Simulation summary

According to GGA-PBEsol, rhombohedral TiBi2FeO6 in R-3, #148 (under biaxial strain of +3% in the (0001) plane) has a net magnetization of 0.40 μB/atom. According to r²SCAN, monoclinic MnAu5 in C2/m, #12 has a net magnetization of 0.76 μB/atom. At the r²SCAN level, tetragonal Mn4CrSi3 in I4/mcm, #140 (remark: doubtful) shows a net magnetization of 1.31 μB/atom. At the HSE level, orthorhombic MnFe8Pd2Ni in Pmm2, #25 (uniaxial strain ε = -1.2% along [001]) shows a net magnetization of 2.47 μB/atom. According to LDA, orthorhombic MnFeCo2Ni4 in Pmm2, #25 (under biaxial strain of -1.5% in the (001) plane) has a net magnetization of 1.37 μB/atom. At the GGA-PBEsol level, tetragonal HfTaCoSi2 in I-4m2, #119 shows a net magnetization of 0.21 μB/atom. According to rVV10, monoclinic HfZrVS6 in Cm, #8 (AFM, alternating (001) planes) has a net magnetization of 0.00 μB/atom. At the GGA-PBEsol level, tetragonal Ti3Co2Cu2 in I4/mmm, #139 (9 GPa) (remark: doubtful) shows a net magnetization of 0.04 μB/atom. According to r²SCAN, TaCo4Cu in F-43m (remark: doubtful) has a net magnetization of 0.85 μB/atom. At the HSE level, MnAl in Pm-3m (+1% biaxial strain in the (110) plane) shows a net magnetization of 1.80 μB/atom. According to revPBE0, rhombohedral ZnMn2TiO6 in R3, #146 ((0001) biaxial strain, ε∥ = +1.5%, ε⊥ = 0) has a net magnetization of 0.20 μB/atom. At the GGA-PBEsol level, rhombohedral Na2FeRuO6 in R-3, #148 shows a net magnetization of 0.22 μB/atom.